Calculated properties

[PBEsol ΔSCF on r²SCAN geometries] 4H-silicon carbide, vacancy–sulfur defect pair (V_Si–S_C), 4H polytype, charge -2, on the Si site with 4 C at 1.88 to 1.89 Å and the C site with 4 Si at 1.88 to 1.90 Å, atom: C with 3 Si at 1.78 Å, 2.1 Å from the defect (remark: such values missed their lab check): core-level C 1s binding-energy shift (relative to the same site in the perfect crystal) = -2.46 eV, core-level C 1s binding-energy shift (relative to the mean over C's sites in the perfect crystal) = -2.49 eV
[RPBE//rev-vdW-DF2] the reaction H2* + I* → HI* + H* on Al/Sc-terminated Al3Sc(111) precovered with 6.0 I per nm², 1.16 nm² cell (remark: the barrier may be too high, as the path starts above the reactants' lowest state): activation barrier from the separately adsorbed reactants = 1.19 eV, reverse activation barrier from the separately adsorbed products = 0.93 eV
[rev-vdW-DF2//r²SCAN+rVV10] H-covered Si(001)-2×1, strained by +3.0% in its plane, neutral N atom on Si's site, 2.51 nm² cell (remark: r2SCAN+rVV10 missed its lab check; includes a rearrangement of the surface; the dopant has lost some of that site's bonds): segregation energy from the ninth atomic layer to the second atomic layer (negative if favourable) = -0.98 eV, segregation energy from the ninth atomic layer to the third atomic layer (between the dimer rows) (negative if favourable) = 0.27 eV, segregation energy from the ninth atomic layer to the sixth atomic layer (negative if favourable) = -0.13 eV
[harmonic transition-state theory on optB88-vdW//rev-vdW-DF2] cleavage of hydrogen from surface-bound CH2CHCCH, with CHCHCCH and H both staying adsorbed, on NiAl(100) terminated by aluminum (remark: the same calculation in rev-vdW-DF2 missed its lab check on barriers): log10 of the forward rate constant in s⁻¹ (200 °C) = 2.8, log10 of the forward rate constant in s⁻¹ (300 °C) = 4.7, log10 of the forward rate constant in s⁻¹ (400 °C) = 6.0, log10 of the backward rate constant in s⁻¹ (300 °C, per site at unit coverages) = 3.2, log10 of the reaction probability per collision from the gas (300 °C) = 0.0
[transition-state theory on PBEsol with r²SCAN+rVV10's prefactor] a single Fe adatom at a close-packed step of W(110) (remark: the same calculation in r2SCAN+rVV10 missed its lab check on barriers; the prefactor is assumed, and may be tenfold off): rate per path of descending the step by exchange (25 °C) = 6.9e-11 s⁻¹, rate per path of descending the step by exchange (100 °C) = 2.1e-06 s⁻¹, rate per path of descending the step by exchange (250 °C) = 0.28 s⁻¹, rate per path of descending the step by exchange (400 °C) = 190 s⁻¹
[ωB97M-V//r²SCAN+rVV10] α-Al2O3 (0001), clean surface, reaction AlCl3(PEt3)* + PEt3(g) → AlCl3(PEt3)2* at a top Al atom (originally bonded to 3 O), 1.37 nm² cell (remark: not checked against measurements; a state may be metastable; crowded by its periodic images): reaction energy of the ligand's uptake = -0.55 eV
[r²SCAN on HSE06 geometries] β-Ga2O3 (C2/m), C on O's site next to Fe on Ga's site, charge +1, spin 2, on the Ga site with 6 O at a mean 2.00 Å and the O site with 3 Ga at a mean 1.87 Å, about Cs symmetry, nucleus: O with 2 Ga at 1.84 to 1.95 Å and 1 Fe at 1.93 Å, 1.93 Å from the atom with the most spin, mean of 2 alike (remark: may be spin-contaminated): quadrupole coupling eQVzz/h of ¹⁷O = 3.89 MHz, net spin on the atom (in its Voronoi cell) = 0.146 electrons
[r²SCAN-D4//ωB97X-D3(BJ)] gaseous MnCp(CO)2(CNMe), name: dicarbonyl(cyclopentadienyl)(methyl isocyanide)manganese (remark: not checked against measurements; the ion is at best metastable; a dipole-bound anion wouldn't show in this basis): adiabatic electron affinity = 0.16 eV
[rev-vdW-DF2] Zn at the coherent interface of Cu(111) with two sheets of h-BN, one solute atom per 0.66 nm², matched at 1:1 surface cells, rotated by 0°, BN strained by 0.7% and 0.7% (remark: the same calculation in r2SCAN missed its lab check; an idealized interface, with no sites tried inside the BN): Rice-Wang change in the work of separation per solute atom (negative if embrittling) (solute on the Cu fracture surface) = -0.05 eV
[r²SCAN ΔSCF on r²SCAN+rVV10 geometries] clean (0001) surface of β-Si3N4, C atom (bonded to 2 H, N and C; C-N 1.46 Å, C-C 1.53 Å; one of 3 alike) of intact adsorbed Zr(NEtMe)4, coverage 0.67 per nm² (remark: its lab check passed, but had no case like this; the surface is metastable, as it has a lower form; partly dissociated, with a bond stretched by over 18%): core-level C 1s binding energy (from the vacuum level of the adsorbate-free surface, calibrated to one measured line) = 291.35 eV
[rev-vdW-DF2] Ru(10-11) slab with a single Nb-for-Ru substitution at 0.3 Å depth (remark: this method missed its lab check on pure metals): substitution energy (Nb taken from solid Nb, Ru returned to solid Ru) = -0.76 eV, segregation energy (from the like site 4.4 Å deep, negative if this site is favored) = -0.16 eV
[HSE] BN (boron nitride) (No. 216), nickel dopant on a boron site, charge -1, spin 1, about Cs symmetry, nucleus: B with 4 N at 1.50 to 1.58 Å, 2.64 Å from the atom with the most spin, mean of 2 alike: quadrupole coupling eQVzz/h of ¹¹B = -0.66 MHz, field-gradient asymmetry η = 0.22, net spin on the atom (in its Voronoi cell) = -0.002 electrons, net s spin on the atom (in its PAW sphere) = -0.001 electrons, net p spin on the atom (in its PAW sphere) = -0.002 electrons
[rev-vdW-DF2//r²SCAN+rVV10] initially bare amorphous InGaZnO4, after adsorbing 3.4 HF per nm², reaction HF(g) → HF(surface, split or whole), 1.16 nm² cell (remark: not checked against measurements; a rebuilt layer, which a real surface needn't reach; one patch of a glass that a learned potential made): mean reaction energy (from zero up to this coverage) = -1.73 eV, mean reaction energy (from 1.7 per nm² up to this coverage) = -1.86 eV
[PBE0-D3(BJ)//ωB97X-D3(BJ)] the gas-phase dissociative ionization e⁻ + Mo(CO)5(NMe3) → Mo(CO)5 + NMe3⁺ + 2 e⁻ (remark: not checked against measurements): thermochemical threshold energy at 0 K = 8.86 eV
[PBE0-D3(BJ)/SMD//B3LYP-D4] combined attack of HF(aq) and H3O⁺(aq) that cleaves the Si–N bond in silicon nitride modeled as the cluster Si(NHSiH3)2F-NHSiH3, 3 further explicit waters, etchant at 1 mol/L, its parts already together, associative path (remark: this method missed its lab check; in ωB97M-V/SMD it lies below a neighboring minimum, so is no barrier from that side): Gibbs energy of the second transition state relative to the separated reactants (H transfer, 25 °C) = -12.4 kJ/mol
[PBEsol on HSE06 geometries] cubic diamond (carbon), nitrogen–arsenic defect pair (N_C–As_C), charge +1, spin 1/2, about Cs symmetry, nucleus: As with 1 N at 1.71 Å and 3 C at 1.77 to 1.78 Å, part of the defect, 2.71 Å from the atom with the most spin: quadrupole coupling eQVzz/h of ⁷⁵As = 108 MHz, net spin on the atom (in its Voronoi cell) = 0.009 electrons